{"compound": "PtHfTeSe6", "space_group": "P-3m1", "method": "r2SCAN+rVV10", "net spin moment [μ_B/atom]": 0.00}
{"compound": "(001)-oriented Fe5SiB2 surface", "space_group": "I4/mcm", "method": "r2SCAN", "surface energy per unit area [J m⁻²]": 2.30}
{"compound": "NaSc5Ti2VN9", "space_group": "P3m1", "method": "r2SCAN", "maximum local magnetic moment [μB]": 1.20, "μ_0M [T]": 0.00, "Fermi-level spin polarization magnitude [%]": 0.00, "energetic preference for ferromagnetism over the lowest-lying alternative ordering [meV per magnetic atom]": -107}
{"compound": "(103)-oriented Sn4Ge surface", "space_group": "Imma", "method": "r2SCAN", "surface energy per unit area [J m⁻²]": 0.79}
{"compound": "Be3SiB2", "space_group": "Pn-3m", "method": "SCAN", "mass density [g/cm^3]": 2.51, "N(E_F) [per eV per atom]": 0.05}
{"compound": "KZr3F13", "space_group": "R-3m", "method": "HSE06", "calculated minimum direct band gap [eV]": 7.78}
{"compound": "Sr3La2As4", "space_group": "P21/m", "method": "r2SCAN", "ΔH_f [eV atom⁻¹]": -1.53}
{"compound": "Fe2PdPt", "space_group": "P4/mmm", "method": "r2SCAN", "mean atomic volume [A^3/atom]": 13.8}
{"compound": "Zr4TaB2", "space_group": "Pm", "method": "r2SCAN", "net spin moment [μ_B/atom]": 0.00}
{"compound": "YBiCo2Se5", "space_group": "Cmcm", "method": "r2SCAN+rVV10", "mean atomic volume [A^3/atom]": 22.6}
{"compound": "Ca3TiO5", "space_group": "Pnma", "method": "r2SCAN", "calculated minimum direct band gap [eV]": 3.68}
{"compound": "ScW2N5", "space_group": "P-1", "method": "r2SCAN", "net spin moment [μ_B/atom]": 0.00}
{"compound": "HfTi6Mn8Al", "space_group": "Pm-3m", "method": "r2SCAN", "maximum local magnetic moment [μB]": 2.85, "μ_0M [T]": 0.61, "Fermi-level spin polarization magnitude [%]": 56}
{"compound": "(100)-oriented TiCoPd2 surface", "space_group": "P4/mmm", "method": "PBEsol", "surface energy per unit area [J m⁻²]": 2.38}
{"compound": "ScNi5", "space_group": "P6/mmm", "method": "r2SCAN", "ΔH_f [eV atom⁻¹]": -0.26}
{"compound": "LiAg2VO4", "space_group": "I-4", "method": "r2SCAN", "mean atomic volume [A^3/atom]": 13.1}
{"compound": "Zn2SiO4", "space_group": "I4/mmm", "system": "no spin", "experiment": "Zn2SiO4 (willemite, R-3): density = 4 g/cm³", "method": "r2SCAN", "mass density [g/cm^3]": 5.76, "atomization energy per atom [eV atom⁻¹]": 4.52}
{"compound": "BaTcO3", "space_group": "Pm-3m", "method": "r2SCAN", "mean atomic volume [A^3/atom]": 13.2}
{"compound": "antiperovskite Mg3AsN", "method": "r2SCAN", "mean atomic volume [A^3/atom]": 14.9}
{"compound": "Fe3GaO6", "space_group": "R3", "method": "r2SCAN+U", "ΔH_f [eV atom⁻¹]": -1.80}
{"compound": "(311)-oriented NaBa2BrO6 surface", "space_group": "Fm-3m", "method": "r2SCAN", "remark": "may be polar", "surface energy per unit area [J m⁻²]": 0.89}
{"compound": "Ta2WO7", "space_group": "Immm", "method": "r2SCAN+rVV10", "mass density [g/cm^3]": 8.63, "energy above the lowest-energy combination of other phases [meV per atom]": 220, "atomization energy per atom [eV atom⁻¹]": 7.12, "N(E_F) [per eV per atom]": 0.24}
{"compound": "FeIn2SiSe6", "space_group": "C2", "method": "r2SCAN+rVV10", "maximum local magnetic moment [μB]": 3.33, "μ_0M [T]": 0.00, "energetic preference for ferromagnetism over the lowest-lying alternative ordering [meV per magnetic atom]": -12}
{"compound": "2H-VS2", "space_group": "P63/mmc", "method": "r2SCAN+rVV10", "mass density [g/cm^3]": 3.62, "energy above the lowest-energy combination of other phases [meV per atom]": 14, "atomization energy per atom [eV atom⁻¹]": 4.75}